With r2SCAN+rVV10, we obtain for a-Ti20.3Mg19.5O60.2 (remark: a learned potential made the glass; this method failed its lab check; its conductivities tend to be low) a Allen-Feldman thermal conductivity at 300 K of 1.34 W/(m K) and a thermal diffusivity at 300 K of 0.496 mm²/s.

Calculations on a-Sr20Zr20O60 with r2SCAN+rVV10 (remark: a learned potential made the glass; this method failed its lab check; its conductivities tend to be low) yield a Allen-Feldman thermal conductivity at 300 K of 0.740 W/(m K) and a thermal diffusivity at 300 K of 0.344 mm²/s.

Calculations on amorphous germanium-antimony-selenium-sulfur (10 at.% Ge, 28 at.% Sb, 42 at.% Se and 20 at.% S) with r2SCAN+rVV10 (remark: a learned potential made the glass; this method failed its lab check; its conductivities tend to be low) yield a Allen-Feldman thermal conductivity at 300 K of 0.159 W/(m K) and a thermal diffusivity at 300 K of 0.121 mm²/s.

With r2SCAN+rVV10, we obtain for a-Hf24.4La16.2O32.1N27.3 (remark: a learned potential made the glass; this method failed its lab check; its conductivities tend to be low) a Allen-Feldman thermal conductivity at 300 K of 0.722 W/(m K) and a thermal diffusivity at 300 K of 0.337 mm²/s.

Calculations on a-(Nb0.5Ta0.5)2O5 with r2SCAN+rVV10 (remark: a learned potential made the glass; this method failed its lab check; its conductivities tend to be low) yield a Allen-Feldman thermal conductivity at 300 K of 0.703 W/(m K) and a thermal diffusivity at 300 K of 0.331 mm²/s.

With r2SCAN+rVV10, we obtain for amorphous germanium-selenium-sulfur (15 at.% Ge, 35 at.% Se and 50 at.% S) (remark: a learned potential made the glass; this method failed its lab check; its conductivities tend to be low) a Allen-Feldman thermal conductivity at 300 K of 0.132 W/(m K) and a thermal diffusivity at 300 K of 0.103 mm²/s.

With r2SCAN+rVV10, we obtain for a-Nb22.5Hf7.1O70.4 (remark: a learned potential made the glass; this method failed its lab check; its conductivities tend to be low) a Allen-Feldman thermal conductivity at 300 K of 0.722 W/(m K) and a thermal diffusivity at 300 K of 0.335 mm²/s.

Calculations on a-Si33.9Al4.2O37.8N24.2 with r2SCAN+rVV10 (remark: a learned potential made the glass; this method failed its lab check; its conductivities tend to be low) yield a Allen-Feldman thermal conductivity at 300 K of 1.13 W/(m K) and a thermal diffusivity at 300 K of 0.579 mm²/s.

With r2SCAN+rVV10, we obtain for amorphous germanium-antimony-tellurium (9 at.% Ge, 29 at.% Sb and 62 at.% Te) (remark: a learned potential made the glass; this method failed its lab check; its conductivities tend to be low) a Allen-Feldman thermal conductivity at 300 K of 0.156 W/(m K) and a thermal diffusivity at 300 K of 0.135 mm²/s.

With r2SCAN+rVV10, we obtain for a-Ta21.6Mg12.2O66.2 (remark: a learned potential made the glass; this method failed its lab check; its conductivities tend to be low) a Allen-Feldman thermal conductivity at 300 K of 0.776 W/(m K) and a thermal diffusivity at 300 K of 0.325 mm²/s.

With r2SCAN+rVV10, we obtain for a-Ta15.7Nb10.4Si2.9O71 (remark: a learned potential made the glass; this method failed its lab check; its conductivities tend to be low) a Allen-Feldman thermal conductivity at 300 K of 0.660 W/(m K) and a thermal diffusivity at 300 K of 0.317 mm²/s.

With r2SCAN+rVV10, we obtain for amorphous Si63Al37 oxynitride with 24% N (remark: a learned potential made the glass; this method failed its lab check; its conductivities tend to be low) a Allen-Feldman thermal conductivity at 300 K of 1.08 W/(m K) and a thermal diffusivity at 300 K of 0.542 mm²/s.

With r2SCAN+rVV10, we obtain for a-Al18.8P9.7B7.6O63.9 (remark: a learned potential made the glass; this method failed its lab check; its conductivities tend to be low) a Allen-Feldman thermal conductivity at 300 K of 0.827 W/(m K) and a thermal diffusivity at 300 K of 0.429 mm²/s.

With r2SCAN+rVV10, we obtain for amorphous Hf55Lu40Si5 oxynitride with 50% N (remark: a learned potential made the glass; this method failed its lab check; its conductivities tend to be low) a Allen-Feldman thermal conductivity at 300 K of 0.718 W/(m K) and a thermal diffusivity at 300 K of 0.310 mm²/s.

Calculations on amorphous 33.3Ga₂O₃–40GeO₂–26.7WO₃ (mol%) with r2SCAN+rVV10 (remark: a learned potential made the glass; this method failed its lab check; its conductivities tend to be low) yield a Allen-Feldman thermal conductivity at 300 K of 0.572 W/(m K) and a thermal diffusivity at 300 K of 0.276 mm²/s.

With r2SCAN+rVV10, we obtain for amorphous germanium-antimony-selenium (33 at.% Ge, 20 at.% Sb and 47 at.% Se) (remark: a learned potential made the glass; this method failed its lab check; its conductivities tend to be low) a Allen-Feldman thermal conductivity at 300 K of 0.178 W/(m K) and a thermal diffusivity at 300 K of 0.126 mm²/s.